Simulation summary

Within PBEsol on r2SCAN geometries, Cr in solid solution in trigonal V<sub>2</sub>N (divanadium nitride) (P-31m, trigonal) (chemical potentials bounded by the elemental phases or spontaneous vacancy formation, competing compounds not considered) (remark: the same calculation in r2SCAN missed its lab check) is found to have an equilibrium activation energy for diffusion by the V vacancy mechanism, relative to its most stable site (V-rich limit) of 5.69 eV and an equilibrium E<sub>a</sub> for V-vacancy-assisted diffusion from the ground-state site, N-rich of 4.01 eV. a single Mn adatom on monolayer WS2 under 3% of biaxial tension was studied in transition-state theory on HSE06//r2SCAN+rVV10 with r2SCAN+rVV10's prefactor (remark: the same calculation in r2SCAN+rVV10 missed its lab check on barriers; the program warned about an electronic state; may depend on the cell and k-mesh; functionals disagree on its spin), where its single-path hopping rate in the most favourable direction at 25 °C equals 5.3e+08 s⁻¹, its single-path hopping rate in the most favourable direction at 100 °C equals 3e+09 s⁻¹, its single-path hopping rate in the most favourable direction at 250 °C equals 2.2e+10 s⁻¹ and its single-path hopping rate in the most favourable direction at 400 °C equals 6.5e+10 s⁻¹.